Formula, Space group, Case, Method, Result, measured
Sr2ZnO2(SeO4), I4/mcm, -, r²SCAN, theoretical density 4.91 g cm⁻³; energy relative to the most stable decomposition products 66 meV atom⁻¹; E_coh 4.44 eV/atom, -
LaSbTe3, Pnma, -, r2SCAN+rVV10, theoretical density 6.69 g cm⁻³; energy relative to the most stable decomposition products 73 meV atom⁻¹; E_coh 3.86 eV/atom, -
InNiC, P42/mmc, -, r²SCAN, computed E_gap 0.00 eV, -
Li2CuVO4, Pc, -, r2SCAN+U, V/N 10.8 Å³ per atom, -
P2ON2F2, Fdd2, -, r²SCAN, V/N 14.2 Å³ per atom, -
IrSnS4, P-1, -, r2SCAN+rVV10, total magnetic moment per atom 0.00 μB/atom, -
Li3O, P4/nmm, -, r²SCAN, total magnetic moment per atom 0.00 μB/atom, -
Ni3Fe3Sb4, P2/m, -, r2SCAN+rVV10, V/N 16.4 Å³ per atom, -
SnGeS3, Pnma, (100) surface, r2SCAN+rVV10, surface energy 0.27 J m-2, -
NbKO2, P63/mmc, -, "G₀W₀@r2SCAN, before the exciton", computed G0W0 band gap without excitonic effects 1.97 eV, -
La3Li3As4, I-43d, -, r²SCAN, ΔHf -1.17 eV/atom, -
Mg2Ge2O6, C2, -, r²SCAN, theoretical density 3.67 g cm⁻³; energy relative to the most stable decomposition products 579 meV atom⁻¹; E_coh 4.59 eV/atom, "Mg2Ge2O6 (ilmenite, R-3): density 4.97 g/cm³"
Be32Co4Fe11Hf, F-43m, "double counting: fixed, bands: r2scan, kelvin: 600", "r2SCAN+DMFT at 600 K with a fixed double counting, paramagnetic", gap in the paramagnetic DMFT spectral function 0.0 eV; maximum single-axis long-lived local moment of the paramagnetic phase from DMFT 1.10 Bohr magnetons; largest equal-time local moment ⟨m_z²⟩^(1/2) from dynamical mean-field theory (DMFT) 1.95 Bohr magnetons, -
Pd6NiSb, P4/nmm, -, r²SCAN, V/N 15.1 Å³ per atom, -
K2Hg2O4, Cmmm, -, r²SCAN, total magnetic moment per atom 0.00 μB/atom, -
Ta3Te5, P63/mmc, -, r2SCAN+rVV10, theoretical density 9.53 g cm⁻³; energy relative to the most stable decomposition products 148 meV atom⁻¹; E_coh 4.97 eV/atom; N(EF) 0.51 per eV per atom, -